DFT results

TiSiC<sub>2</sub> (P3m1, trigonal) | MACE-MPA-0 (machine-learned potential) | elastic constant C44: 50.63 GPa